Computed values

formula	space group	theory	formation enthalpy [eV/atom]
rhombohedral In4Ga3Sb3As4	R3m	r²SCAN	-0.28